First-principles data

PBEsol gives rutile-phase TiO2 containing 2 Sb in place of Ti and 2 N in place of O per 8 formula units (energetically most favorable arrangement found, stress-free monoclinic cell (Cm), referred to ideal rutile axes with a ≤ b) (remark: not checked against measurements; functionals disagree on whether it's polar; the cell is polar, so this may be a frozen ferroelectric's response; undoped rutile TiO2 comes out much too soft; includes local shifts around the defects) an ionic contribution to the polarization based on formal charges of 9.3 μC cm⁻².

HSE06 ΔSCF on r2SCAN+rVV10 geometries predicts that a C atom (in a molecule with no bond to the surface; bonded to 2 H, C and Si) of intact adsorbed (3-aminopropyl)triethoxysilane on α-cristobalite SiO2(101) surface with 4.9 single silanol groups per nm² (surface concentration Γ = 0.61 nm⁻²) (remark: its lab check passed, but had no case like this) has a C 1s binding energy (referenced to the vacuum level of the adsorbate-free surface, calibrated to one measured line) of 289.86 eV.

HSE06 gives a vacant N site in N2 O1 Si2 [Cmc21, no. 36] (total magnetic moment 0 μB for q = +3 and 1 μB for q = +2) (remark: the same atoms are lower as another defect; one charge is never the lowest (negative U); such energies were too low in their lab check) a vertical emission energy for radiative capture of an electron by the defect in charge state +3 of 2.84 eV and a vertical hole photoionization energy of the defect in charge state +3 of 3.76 eV.

r2SCAN+rVV10 predicts that one Cu atom on defect-free freestanding single-layer 1H-MoTe2 (adsorption site, 63-atom periodic sheet) has an energy of the highest occupied state referenced to the atom-side vacuum level of -4.10 eV and a LUMO energy relative to the vacuum level on the atom's side of -3.83 eV.

ωB97M-V/C-PCM//B3LYP-D4 predicts that the aqueous oxidation of the Si-Si bond of SiH2(OH)-SiH2CH3 (a cluster model of carbon-doped silicon) by H2O2 (1 M etchant, +3 explicit H2O, multi-step oxidation) (remark: this method missed its lab check) has a Gibbs free energy barrier at 25 °C (largest rise from the reactants or any preceding minimum) of 113.6 kJ/mol and a decadic logarithm of the Eyring–Polanyi rate per bond in s⁻¹ at 25 °C with etchant at 1 mol dm⁻³ of -7.1.

transition-state theory on r2SCAN+rVV10 predicts that (dimethylamino)trimethylsilane adsorbed on bare WC(0001), ending in W (0.88 nm² supercell, gas pressure 10 Pa) (remark: not checked against measurements; a lower, reacted state exists) has a log10(θ) at adsorption-desorption equilibrium for the intact molecule, 250 °C, reactions ignored of -2.8.

r2SCAN gives fcc Cu symmetric tilt Σ5 (210)/[001] GB with Ge solute (substitutional at a Cu site 1.1 Å from the GB plane, one solute per 0.86 nm²) (remark: this method missed its lab check) an E_seg vs. substitutional solute in bulk Cu (E_seg < 0: segregation favored) of -0.42 eV.

r2SCAN on r2SCAN+rVV10 geometries gives an F atom (bonded to W, and to Al of the surface; F-W 2.05 Å, F-surface Al 1.89 Å; one of 2 alike) of intact adsorbed WF6 on bare RuAl (110) substrate (surface concentration Γ = 1.00 nm⁻²) (remark: partly dissociated, with a bond stretched by over 18%; at best metastable, as a reacted form is lower) a ground-state Bader charge of F of -0.79 e, a Bader charge of F with the core hole (hole charge included) of -0.08 e and an adsorbate Bader electron gain in the core-hole state (overstates charge transfer) of 0.56.

r2SCAN+rVV10 predicts that Au on Se's site in free-standing monolayer InSe (remark: such values missed their lab check) has a (0/−1) charge transition level above the VBM of 1.96 eV, a (0/−1) charge transition level below the CBM of 0.11 eV and a (0/-1) charge transition level relative to the vacuum level of -4.30 eV.

RPBE predicts that a single Ag adatom on Ru(0001), with a quarter layer of O in hcp hollows (2×2) (unreacted with the surface) (remark: the same calculation in r2SCAN+rVV10 missed its lab check) has an E_b = E_slab + E_atom − E_slab+atom of 1.68 eV.

r2SCAN+rVV10 on rev-vdW-DF2 geometries predicts that an ordered monolayer of the amine C12H27N (R-NH2 → RNH2*, R = dodecyl) on uncoated Cu2O(111) substrate (4.84 × 10¹⁴ molecules/cm², 3 per cell) (remark: this kind of calculation missed its lab check; such changes were mostly too negative; a non-stoichiometric surface may be more stable; not every molecule is bonded to the surface; includes a rearrangement of the surface) has a ΔWF upon coating (vacuum-level offset, band bending not included) of -2.44 eV.

r2SCAN+rVV10 gives a free-standing (-111) film of 6 cation layers cut from monoclinic (P21/c) Hf0.5Zr0.5O2 (Hf and Zr in alternate planes, bare) (remark: not checked against measurements) a tensile surface stress along the 6.73 Å in-plane lattice vector (compression negative) of 3.75 N/m, a surface stress perpendicular to the 6.73 Å cell edge (tensile positive) of 2.24 N/m and an absolute shear surface stress along the 6.73 Å lattice vector of 0.12 N/m.